Computed values

Calculations on the aqueous cleavage of the Si-O bond of Si(OH)3-OSO2OH (a cluster model of SiO2 in sulfuric acid) by acid hydrolysis with H3O⁺ (3 additional explicit water molecules, 1 M etchant, associative mechanism) with r2SCAN-D4/SMD//B3LYP-D4 (remark: this method missed its lab check; probably too high, as the hydronium must stay beside the bond) yield a G(reactant complex) − G(separated reactants) at 25 °C of -1.8 kJ/mol, a ΔG‡(TS1) vs. separated reactants (Si–O formation, 25 °C) of 26.2 kJ/mol, a ΔG of the adduct intermediate with respect to the separate reactants at 25 °C of 24.4 kJ/mol, a Gibbs free energy ΔG at 25 °C of the second transition state, in which the Si–O bond breaks and H is transferred, referenced to infinitely separated reactants of 23.1 kJ/mol and a Gibbs free energy of the product complex relative to the separated reactants at 25 °C of -6.3 kJ/mol.
With transition-state theory on ωB97M-V//PBE0-D3(BJ), we obtain for the gas-phase reaction BMe2(NHiPr) → BHMe2 + HN=CMe2 (remark: not checked against measurements) a log10 of the high-pressure-limit rate constant in s⁻¹ at 200 °C of -11.2, a log10 of the high-pressure-limit rate constant in s⁻¹ at 300 °C of -6.9 and a log10 of the high-pressure-limit rate constant in s⁻¹ at 400 °C of -3.9.
With DFT-HSE06, we obtain for O_i in an m-HfO2(001) stack with TaN(001) electrodes on both sides (embedded 3.4 Å in the electrode at interface 1, 7.5×10¹³ cm⁻²) (remark: one site in one model; includes a wider rearrangement of the stack; only its sign was checked against measurements) an electron injection barrier shift (positive = EWF increase) of -0.04 eV.
Calculations on a Ga atom (neighbours O at 1.82, 1.82 and 1.83 Å; H at 1.63 Å; nearest metal Zn at 2.66 Å; 1.63 Å from the defect) at interstitial H (charge -1; as H on metal; nearest metals Ga at 1.6 Å, Zn at 1.7 Å, In at 3.3 Å, Ga at 3.4 Å and In at 3.4 Å) in amorphous InGaZnO4 of low density (5.24 g/cm³) with HSE06 ΔSCF on r2SCAN geometries (remark: not checked against measurements; a learned potential made the glass; usually not the lowest form at this charge; without the cell's charged background, about 0.2 eV higher per unit of positive charge) yield a Ga 2p binding energy relative to the average for gallium in the defect-free film of -0.04 eV.
With r2SCAN+rVV10//rev-vdW-DF2, we obtain for MoO2(acac)2 adsorbed on Mo(321) (acac: acetylacetonate) (remark: the same calculation in rev-vdW-DF2 missed its lab check on binding energies; some starts fell apart, so it may be short-lived) a harmonic free energy of adsorption at 10 Pa and 200 °C of -6.03 eV, a harmonic free energy of adsorption at 10 Pa and 300 °C of -5.67 eV and a harmonic free energy of adsorption at 10 Pa and 400 °C of -5.32 eV.
With DFT-r2SCAN, we obtain for Cu substituting for Al at the Σ3 (111)[1-10] symmetric tilt grain boundary in IrAl with the CsCl structure (most stable solute configuration, Γ = 1/0.62 atoms/nm²) a nearest Ir neighbor distance of the Cu solute of 2.77 Å, a nearest Al neighbor distance of the Cu solute of 3.09 Å, a Bader charge on the Cu solute atom of 0.33 e and a volume of the Voronoi polyhedron around the Cu solute of 17.3 Å3.
Calculations on the reaction MoO(OH)Br2* → MoO2Br2* + H* on β-Mo2N(001) with non-spin-polarized r2SCAN+rVV10//rev-vdW-DF2 (remark: the same calculation in rev-vdW-DF2 missed its lab check; these minima needn't be the lowest) yield a ΔE‡_fwd relative to the local minimum adjoining the TS on the reactant side of 0.942 eV and a reverse activation barrier from the local minimum immediately after the transition state of 0.732 eV.
With r2SCAN+rVV10, we obtain for tetragonal (P42/nmc) Hf0.5Zr0.5O2 with Ga on 6.25% of the cation sites and compensating vacancies on 1.56% of the O sites (clamped to the polar phase's (001) plane at -3% biaxial strain, in its own lowest orientation, one quasi-random Hf15Zr15Ga2O63 cell) a density ρ of 8.302 g/cm³ and an effective frequency of the polar lattice vibrations of 214 cm^-1.
Calculations on an adatom of Ti on free-standing monolayer 1T-PtS2 with DFT-HSE06 (remark: the same atoms are lower as another defect; not checked against measurements) yield a binding energy of the free neutral atom to the sheet (positive if bound) of 4.21 eV.
Calculations on a two-atom system of uncharged Mg and Ge in free space (lowest-lying state found, central collision (b = 0), energy in the centre-of-mass frame) with scalar-relativistic ωB97M-V (remark: not checked against measurements) yield an internuclear separation at closest approach for E = 1 eV of 1.984 Å, an internuclear separation at closest approach for E = 3 eV of 1.807 Å, an internuclear separation at closest approach for E = 10 eV of 1.517 Å, an internuclear separation at closest approach for E = 30 eV of 1.195 Å, an internuclear separation at closest approach for E = 100 eV of 0.898 Å and an internuclear separation at closest approach for E = 300 eV of 0.680 Å.
With r2SCAN-D4//ωB97X-D3(BJ), we obtain for the post-reaction complex of the ligand exchange MoCl5 + SiH(CH3)3 → MoHCl4 + SiCl(CH3)3 in the gas phase (2S+1 = 2) (remark: not checked against measurements) an enthalpy change from the free reactants at 298 K of -68.6 kJ/mol.
With transition-state theory on r2SCAN+rVV10, we obtain for bis(ethylcyclopentadienyl)ruthenium adsorbed on a full inhibitor layer of aniline (bound by aniline → C6H6N* + ½ H2; 2.0 per nm²) on bare Co(0001) (1.47 nm² cell, gas at 10 Pa) (remark: not checked against measurements; the inhibitors move aside, over an unknown barrier; with estimated vibrations) a log10 of the equilibrium fractional coverage of the molecular (non-dissociated) precursor state at 250 °C, ignoring its reactions of -6.8.
Calculations on a surface F atom (bonded to 2 Zr; 0.9 Å below the surface's top heavy atom; one of 9 alike) of monoclinic ZrO2(-111) fluorinated to 18.0 F atoms/nm² with HSE06 ΔSCF on r2SCAN+rVV10 geometries (remark: its lab check passed, but had no case like this; the surface is metastable, as it has a lower form) yield a binding energy E_b of the fluorine 1s level with respect to the vacuum level on a scale anchored to one measured peak of 691.92 eV.
Calculations on one adsorbed Ru atom at a B-type step (triangular, {111}-like step face) on Ru(0001) with transition-state theory on RPBE with PBEsol's prefactor (remark: the same calculation in r2SCAN+rVV10 missed its lab check on barriers; functionals disagree on its spin) yield an adatom jump rate per path on the terrace at 25 °C of 830 s⁻¹, an adatom jump rate per path on the terrace at 100 °C of 71000 s⁻¹, an adatom jump rate per path on the terrace at 250 °C of 1.1e+07 s⁻¹ and an adatom jump rate per path on the terrace at 400 °C of 1.9e+08 s⁻¹.
Calculations on H interstitial migration in NiSi in Pnma, No. 62 with RPBE on rescaled r2SCAN geometries (remark: not checked against measurements) yield an E_m along [010] (no ZPE) of 0.29 eV and a migration energy E_m along [010] including r2SCAN ZPE of 0.30 eV.
Calculations on gaseous GaMe2(iPr) (name: isopropyldimethylgallium) with CCSD(T)//ωB97X-D3(BJ) (remark: not checked against measurements) yield an AIE of 7.86 eV.
With r2SCAN ΔSCF on r2SCAN+rVV10 geometries, we obtain for an F atom (bonded to B; one of 2 alike) of intact adsorbed BF3 on bare alpha-Al2O3 (0001) (coverage 0.73 × 10¹⁴ cm⁻²) (remark: not checked against measurements; partly dissociated, with a bond stretched by over 18%) a ΔE_B(F 1s) relative to B-bonded F in BF3 gas of -3.45 eV, an initial-state component of the F 1s binding energy shift with respect to F bound to B in gaseous BF3 of -1.99 eV and an electronic relaxation part of the fluorine 1s XPS shift, referenced to F attached to B in BF3 vapour of -1.46 eV.
With HSE06 on r2SCAN geometries, we obtain for an O atom (bonded to 2 In and 1 Ga at 1.91 to 2.12 Å) in amorphous multicomponent oxide with In, Ga and Zn cations in a mole ratio of 4:1:1 (undefected host, quenched structure no. 4) (remark: such values missed their lab check; a learned potential made the glass) an oxygen-17 quadrupolar coupling C_Q of 3.45 MHz.
Calculations on interstitial H (H_i) in wurtzite BeO in P63mc, No. 186 (charge +1, atom: Be with 4 O at 1.59 to 1.72 Å and 3 Be at 2.16 Å, 1.8 Å from the defect) with PBEsol ΔSCF on r2SCAN geometries (remark: such values missed their lab check, which had only other elements) yield a Be 1s core-level binding energy shift from the defect-free crystal of 1.10 eV.
With r2SCAN+rVV10, we obtain for one He atom in amorphous-phase HfO2 (most stable site in a single supercell, center 2.13 Å from the nearest unperturbed host atom, shortest guest–host distance d(He–O) = 2.24 Å) (remark: not checked against measurements; a learned potential made the glass) an incorporation energy relative to the isolated gas species (negative if bound) of 0.59 eV and a ZPE term in the dissolution energy of 0.08 eV.
Calculations on pyrrole adsorbed on dried amorphous SiO2, with strained, exposed Si and 1.4 free OH per nm² (coverage 0.69 per nm², intact) with r2SCAN+rVV10 (remark: one small patch, and a learned potential made the glass; the surface is metastable, as it has a lower form) yield an E_def,surf of 1.26 eV, an adsorbate contribution to the deformation energy of 0.58 eV, an interaction energy of the strained adsorbate and surface in the distortion/interaction analysis of -2.73 eV and an E_c^nl contribution to E_ads of -0.31 eV.
With ωB97M-V//ωB97X-D3(BJ), we obtain for the gas-phase dissociation SnH2(NMe3)⁺ → SnH(NMe3)⁺ + H (remark: not checked against measurements) a dissociation energy at 0 K of 1.62 eV.
With ωB97M-V//r2SCAN+rVV10, we obtain for the reaction N-H* + MoO2Cl2 → N-MoO2Cl* + HCl (first ligand exchange) on GaN(10-10) surface with every top-layer Ga capped by one NH2 and every top-layer N capped by one H (0.99 nm² surface cell) (remark: not checked against measurements) an adsorption energy before reaction (negative if bound) of -1.78 eV, an E(separated products) − E(separated reactants) of -0.25 eV, a reaction energy for the lowest-energy site found, between separated reactants and separated products of -0.55 eV, a ΔE_rxn from the separated reactants to the adsorbed products, prior to desorption of -1.58 eV and an energy needed to release the adsorbed product into the gas phase of 1.33 eV.
Calculations on a N dopant on an O site (N_O) in anatase (TiO2) with DD-RSH-CAM (remark: a further charge may be stable; this method missed its lab check) yield a maximum stable charge state of 5 e and a lowest charge state that is stable of -1 e.